First-principles data

At the r²SCAN level, In5GaSbAs5 (space group P3m1, no. 156) shows a mean atomic volume of 28.6 Å^3/atom. According to revPBE, CsNaHI (space group P4mm, no. 99) (remark: doubtful) has a hole eff. mass (directional harmonic avg.) of 2.454 m_e. According to PBE+D3(BJ), ordered Al0.25Ga0.75BNP (space group P-6m2, no. 187) (+3% (0001) biaxial strain) has a length of lattice vector a of 6.568 Å, a c lattice constant of 6.652 Å, a D_calc of 3.069 g/cm^3, an average distance from each atom to its closest neighbor of 1.889 Å, a shortest Ga–neighbor distance in the first coordination shell of 1.905 Å and a maximum first-shell Ga–neighbour separation r_max of 1.911 Å. At the LDA level, rock salt caesium chloride (+2% biaxial (001) strain at constant perpendicular cell length) shows a calculated minimum vertical band gap of 4.505 eV. When unstrained CsCl (CsCl type, Pm-3m) is measured, the band gap is 8.3 eV (mostly low-temperature values).